tetragonal Ba1 Cr1 I4 (I4/mcm) | DFT-PBE | V/N 42.5 A^3/atom